When trigonal Pt3Sr6Na20 [No. 147] is calculated with DFT (PBEsol), the net spin moment is 0.0 Bohr magnetons per atom. We ran r2SCAN meta-GGA on monoclinic MoRb2O3F2 [No. 6] and found that its net spin moment is 0.0 Bohr magnetons per atom. When rhombohedral InLuO3 [No. 148] is calculated with r²SCAN+rVV10, the net spin moment is 0.0 Bohr magnetons per atom. When rhombohedral PaLaO4 [No. 166] is calculated with r²SCAN+rVV10, the net spin moment is 0.0 Bohr magnetons per atom. When tetragonal Ru3Ti2Hf [No. 123] is calculated with r2SCAN meta-GGA, the net spin moment is 0.0 Bohr magnetons per atom. When rhombohedral ZnBe3Ti2 [No. 166] is calculated with r2SCAN meta-GGA, the net spin moment is 0.4 Bohr magnetons per atom. We ran r2SCAN meta-GGA on monoclinic ReVO6 [No. 5] and found that its net spin moment is 0.0 Bohr magnetons per atom. We ran r2SCAN meta-GGA on hexagonal InZnLi [No. 187] and found that its net spin moment is 0.0 Bohr magnetons per atom. We ran r2SCAN meta-GGA on tetragonal SnGaMgLi [No. 99] and found that its net spin moment is 0.0 Bohr magnetons per atom. We ran r2SCAN meta-GGA on tetragonal Sn2CuLi2 [No. 141] and found that its net spin moment is 0.0 Bohr magnetons per atom. We ran HSE06 hybrid DFT on rhombohedral MgPbO3 [No. 148] and found that its net spin moment is 0.0 Bohr magnetons per atom. When rhombohedral indium selenoiodide [No. 160] is calculated with HSE06+D3, the net spin moment is 0.0 Bohr magnetons per atom.